Calculated properties

According to r²SCAN+rVV10, CoCp(CO)2 adsorbed on fluorinated rutile TiO2(110), with 5.2 terminal F and 5.2 bridging F per nm² (coverage 0.87 × 10¹⁴ cm⁻², molecular state) (remark: the gap nearly closes, so it's sensitive to the cell and method; the surface is metastable, as it has a lower form) has a shortest bond from adsorbate Co to surface F of 2.21 Å, a largest change in Co-C bond length on adsorption of 0.108 Å, a largest change in C-C bond length on adsorption of 0.045 Å and a largest change in C-O bond length on adsorption of -0.017 Å.